Simulation summary

Within HSE06 ΔSCF, a Si atom (bonded to 4 Si at 2.35 to 2.37 Å; 2.4 Å from the defect's centre; 2.0 Å into the Si0.75Ge0.25 from the interface) at a Si vacancy (charge -1; spin moment 1 μB; 3.4 Å into the Si0.75Ge0.25 from the interface) in a stack of SiO2 on strained Si0.75Ge0.25(001) lattice-matched in plane to Si (remark: atoms' shifts narrowly missed their lab check; one small model of the interface; the alloy is an ordered stand-in; the mean of any spin-split line; atoms move off their sites; a bond of the stack has broken; the defect has rebonded away from its first site; the frozen core made Si's shifts 12% too large in test molecules) is found to have a XPS binding-energy shift of Si 2p from the same atom's defect-free value of -0.51 eV. Within HSE06 ΔSCF on r²SCAN geometries, a complex of H at an interstitial site and an O-site vacancy in zircon-type hafnium silicate (charge +1, atom: Si with 1 H at 1.52 Å and 3 O at 1.61 Å, 1.5 Å from the defect) (remark: such values missed their lab check; the H fills the vacancy; the frozen core may make Si's shifts 10 to 20% too large) is found to have a ΔBE(Si 2p) vs. defect-free bulk of 0.45 eV. A Si atom (bonded to 3 Si at 2.33 to 2.38 Å and 1 Al at 2.41 Å; bonded to the added Al; 1.9 Å into the Si from the interface) at a Si dangling bond (backed by three Si, a model of the Pb1 centre) with Al in place of the Si (charge 0; 0.8 Å into the Si from the interface) in a stack of SiO2/Si(001) was studied in PBEsol ΔSCF on HSE06 geometries (remark: atoms' shifts narrowly missed their lab check; one small model of the interface; the frozen core made Si's shifts 12% too large in test molecules), where its XPS binding-energy shift of Si 2p from the same atom's defect-free value equals -0.31 eV, its initial-state contribution to the Si 2p core-level shift relative to the same atom without the defect equals -0.27 eV and its core-hole screening contribution to the Si 2p shift with respect to the same atom in the absence of the defect equals -0.04 eV. Within PBEsol ΔSCF on HSE06 geometries, a Si atom (bonded to 2 O at 1.64 to 1.65 Å and 2 Si at 2.28 to 2.32 Å; bonded to the added O; 1.2 Å into the Si from the interface) at interstitial O (charge 0; 0.5 Å into the Si from the interface) in a stack of Si4O5N2/Si(001) (remark: atoms' shifts narrowly missed their lab check; one small model of the interface; the frozen core made Si's shifts 12% too large in test molecules) is found to have a Si 2p XPS chemical shift from the mean binding energy inside the defect-free silicon of 1.26 eV, a Si 2p core-level shift in the initial-state approximation, relative to the average for atoms inside the silicon in the absence of the defect of 0.57 eV and a Si 2p BE shift due to core-hole screening, relative to the mean line inside the Si in the absence of the defect of 0.69 eV. Within HSE06 ΔSCF, a Si atom (bonded to 1 F at 1.61 Å, 2 Si at 2.37 to 2.44 Å and 1 Ge at 2.41 Å; bonded to the added F; 0.5 Å into the Si0.5Ge0.5 from the Si0.5Ge0.5/SiO2 interface at the channel's upper face) at a Si dangling bond (backed by two Si and one Ge) with added F (charge 0; 0.2 Å into the amorphous SiO2 from the Si0.5Ge0.5/SiO2 interface at the channel's upper face) in a stack of HfO2/SiO2/strained-Si0.5Ge0.5(001) stack (Si in-plane lattice parameter) (remark: atoms' shifts narrowly missed their lab check; one small model of the interface; the alloy is an ordered stand-in; the frozen core made Si's shifts 12% too large in test molecules) is found to have a ΔBE(Si 2p) vs. the interior average of defect-free Si0.5Ge0.5 of 1.20 eV. A Si atom (bonded to 1 O at 1.63 Å, 1 S at 1.99 Å and 2 Ge at 2.45 to 2.46 Å; bonded to the added S; 0.1 Å into the Si0.75Ge0.25 from the Si0.75Ge0.25/SiO2 interface at the channel's lower face) at a Si dangling bond (backed by two Ge and one O) with added S (charge 0; spin moment 1 μB; 0.8 Å into the amorphous SiO2 from the Si0.75Ge0.25/SiO2 interface at the channel's lower face) in a stack of HfO2/SiO2/strained-Si0.75Ge0.25(001) stack (Si in-plane lattice parameter) was studied in PBEsol ΔSCF on HSE06 geometries (remark: atoms' shifts narrowly missed their lab check; one small model of the interface; the alloy is an ordered stand-in; the mean of any spin-split line; includes a move of the unpaired electrons, which photoemission may not show; the frozen core made Si's shifts 12% too large in test molecules), where its ΔBE(Si 2p) vs. the interior average of defect-free Si0.75Ge0.25 equals 0.42 eV. A Si atom (bonded to 3 N at 1.73 to 1.78 Å and 1 Si at 2.44 Å; 1.4 Å from the defect's centre; 4.8 Å into the amorphous Si3N4 from the interface at the N face (000-1) of Al0.25Ga0.75N) at an N vacancy (charge +1; 5.3 Å into the amorphous Si3N4 from the interface at the N face (000-1) of Al0.25Ga0.75N) in a stack of Si3N4/Al0.25Ga0.75N (polar faces) was studied in r²SCAN ΔSCF on HSE06 geometries (remark: atoms' shifts narrowly missed their lab check; one small model of the interface; includes a wider rearrangement of the stack; the frozen core made Si's shifts 12% too large in test molecules), where its XPS binding-energy shift of Si 2p from the same atom's defect-free value equals -0.41 eV. A complex of a substitutional Si impurity at the Al site and a substitutional B impurity at the Al site in wurtzite aluminum nitride in P63mc (charge -1, atom: Si with 4 N at 1.68 to 1.80 Å, part of the defect) was studied in HSE06 ΔSCF on r²SCAN geometries (remark: such values missed their lab check; the frozen core may make Si's shifts 10 to 20% too large), where its ΔEB(Si 2p) relative to Si_Al (q = +1) equals -1.44 eV. C on As's site next to Si on B's site in cubic BAs in F-43m (charge 0, atom: Si with 1 C at 1.89 Å and 3 As at 2.33 Å, part of the defect) was studied in r²SCAN ΔSCF (remark: such values missed their lab check; one k-point can split like atoms by about 0.3 eV; the frozen core may make Si's shifts 10 to 20% too large), where its ΔEB(Si 2p) relative to Si_B (q = +1) equals -0.25 eV, its initial-state contribution to the Si 2p core-level shift relative to substitutional Si on the B site in charge state +1 equals -0.31 eV and its final-state screening term in ΔEB(Si 2p) relative to Si_B(q = +1) equals 0.06 eV. Within r²SCAN ΔSCF, Si on In's site next to Zn on Ga's site in CuAu-I ordered InGaAs2 in P-4m2 (In and Ga in alternate (001) planes (the real alloy is mostly random), charge 0, atom: Si with 4 As at 2.39 to 2.42 Å, part of the defect) (remark: such values missed their lab check; one k-point can split like atoms by about 0.3 eV; the frozen core may make Si's shifts 10 to 20% too large) is found to have a ΔEB(Si 2p) relative to Si_Ga (q = +1) of -0.35 eV, an initial-state contribution to the Si 2p core-level shift relative to substitutional Si on the Ga site in charge state +1 of -0.34 eV and a final-state screening term in ΔEB(Si 2p) relative to Si_Ga(q = +1) of -0.01 eV. Within PBEsol ΔSCF on HSE06 geometries, a Si atom (bonded to 2 Si at 2.35 to 2.48 Å and 1 Ge at 2.40 Å; 2.1 Å from the defect's centre; 6.3 Å into the Si0.5Ge0.5 from the interface) at a Ge vacancy (charge 0; 4.9 Å into the Si0.5Ge0.5 from the interface) in a stack of fully strained Si0.5Ge0.5 on Si(001) (remark: atoms' shifts narrowly missed their lab check; one small model of the interface; the frozen core made Si's shifts 12% too large in test molecules) is found to have a XPS binding-energy shift of Si 2p from the same atom's defect-free value of -0.10 eV, an initial-state contribution to the Si 2p core-level shift relative to the same atom without the defect of 0.30 eV and a core-hole screening contribution to the Si 2p shift with respect to the same atom in the absence of the defect of -0.40 eV. A Si atom (bonded to 4 O at 1.59 to 1.71 Å; 2.1 Å from the defect's centre; 1.7 Å into the amorphous SiO2 from the interface) at an O vacancy (charge +2; 0.3 Å into the amorphous Hf0.5Zr0.5O2 from the interface) in a stack of amorphous Hf0.5Zr0.5O2 on amorphous SiO2 was studied in PBEsol ΔSCF on HSE06 geometries (remark: atoms' shifts narrowly missed their lab check; one small model of the interface; includes a wider rearrangement of the stack; atoms move off their sites; the frozen core made Si's shifts 12% too large in test molecules), where its Si 2p CLS vs. mean BE inside defect-free a-SiO2 equals 1.31 eV, its ΔE_init(Si 2p) relative to the mean binding energy inside defect-free a-SiO2 equals 1.49 eV and its Si 2p binding energy shift arising from final-state effects, relative to the average line inside the amorphous SiO2 in the absence of the defect equals -0.18 eV. Within PBEsol ΔSCF on HSE06 geometries, a Si atom (bonded to 1 O at 1.66 Å and 3 Si at 2.41 to 2.47 Å; 1.4 Å from the defect's centre; 0.6 Å into the Si from the interface) at an O vacancy (charge 0; 0.1 Å into the Si from the interface) in a stack of Si2N2O/Si(001) (remark: atoms' shifts narrowly missed their lab check; one small model of the interface; the frozen core made Si's shifts 12% too large in test molecules) is found to have a Si 2p XPS chemical shift from the mean binding energy inside the defect-free silicon of 1.39 eV, a Si 2p core-level shift in the initial-state approximation, relative to the average for atoms inside the silicon in the absence of the defect of 1.05 eV and a Si 2p BE shift due to core-hole screening, relative to the mean line inside the Si in the absence of the defect of 0.34 eV. A complex of a C-site vacancy and a substitutional S impurity at the C site in 4H-silicon carbide (4H polytype, charge +2, on the C site with 4 Si at 1.89 Å and the C site with 4 Si at 1.88 to 1.90 Å, atom: Si with 2 C at 1.87 Å, 1 S at 2.39 Å and 1 Si at 2.42 Å, 1.6 Å from the defect) was studied in r²SCAN ΔSCF (remark: such values missed their lab check; the frozen core may make Si's shifts 10 to 20% too large), where its Si 2p core-level shift relative to the same site in the perfect crystal equals 0.81 eV, its Si 2p core-level binding energy shift relative to the average over Si sites in the perfect crystal equals 0.83 eV, its Si 2p initial-state CLS vs. the equivalent site in defect-free bulk equals 1.26 eV and its final-state relaxation contribution to the Si 2p BE shift from the perfect-lattice value at the same site equals -0.45 eV. A Si atom (bonded to 4 O at 1.60 to 1.64 Å; 2.8 Å from the defect's centre; 3.6 Å into the amorphous SiO2 from the interface) at an O vacancy (charge 0; 2.9 Å into the amorphous SiO2 from the interface) in a stack of amorphous SiO2 on amorphous InGaZnO4 (model 2) was studied in PBEsol ΔSCF on HSE06 geometries (remark: atoms' shifts narrowly missed their lab check; one small model of the interface; includes a wider rearrangement of the stack; atoms move off their sites; the carrier is trapped on other atoms nearby; the frozen core made Si's shifts 12% too large in test molecules), where its Si 2p CLS vs. mean BE inside defect-free a-SiO2 equals 0.25 eV, its ΔE_init(Si 2p) relative to the mean binding energy inside defect-free a-SiO2 equals 0.43 eV and its Si 2p binding energy shift arising from final-state effects, relative to the average line inside the amorphous SiO2 in the absence of the defect equals -0.18 eV. Within HSE06 ΔSCF, a Si atom (bonded to 4 C at 1.86 to 1.89 Å; 2.5 Å from the defect's centre; 1.4 Å into the 4H-SiC from the interface at the C face (000-1) of 4H-SiC) at a C dangling bond (backed by three Si) with added NH2 (charge 0; 0.6 Å into the amorphous SiO2 from the interface at the C face (000-1) of 4H-SiC) in a stack of 4H-SiC with SiO2 films on its polar faces (remark: atoms' shifts narrowly missed their lab check; one small model of the interface; the frozen core made Si's shifts 12% too large in test molecules) is found to have a Si 2p XPS peak shift toward higher binding energy relative to the mean line inside defect-free 4H-SiC of -0.19 eV.